Computed values

## V₂Pd₉Bi (space group #123), neutral v_{Pd} center (site 3 of 4), 24-atom supercell
r²SCAN results
density of states within about 0.4 eV of the Fermi level: 0.771 states/eV per atom
spin polarisation near the Fermi level: 48.85 %
net spin moment of the cell: 6.364 μB
largest spin moment on one atom: 1.828 μB

## Sn2PtSe6 (space group C2/m)
vdW-DF-cx results
remark: doubtful: it includes the strain energy of another functional's geometry
formation energy: -0.36 eV/atom

## LaAlO₃(010) slab (space group #15), 9.8 Å thick film
PBEsol results
surface energy: 1.08 J/m2

## CsK2Li3Se3O12 (space group Imm2)
SevenNet-0 (machine-learned potential) results
highest zone-centre vibration of the computed cell: 912.6 cm⁻¹

## Ag₁₄GaSn (space group #38), neutral V_{Ag} center (site 1 of 7), relative to the pure elements, supercell of 32 atoms
PBEsol results
formation energy: 1.09 eV

## AlGa₃P₂As₂ (space group #139)
PBEsol results
bulk modulus: 91 GPa

## Mg₂CdZn₂Te₅(100) slab (space group #119), 8.9 Å thick film
HSE03 results
ionization energy: 5.82 eV

## MgAg₂In(110) slab (space group #225), 4.7 Å thick film
r²SCAN results
mean distance to the nearest neighbour: 2.883 Å
distance between the film's outermost nuclei: 2.522 Å
shortest distance between two atoms: 2.875 Å